Formula  Symmetry  Case  Theory  ZPL for capture of a valence-band hole (initial charge state -1) [eV]  E_rel (h⁺ capture at q = -1) [eV]  avg. phonon energy (h⁺ capture at q = -1) [meV]  Lower-bound estimate of the Huang–Rhys parameter S for hole trapping in charge state -1  Classical nonradiative hole-trapping barrier (defect charge -1 before capture) [eV]  PL FWHM (300 K, hole capture, initial charge -1) [eV]
GaAl3P4  P-43m  Pt on Ga's site, an ordered alloy  r2SCAN with HSE06 band edges  1.38  0.21  35  6.0  1.61  0.26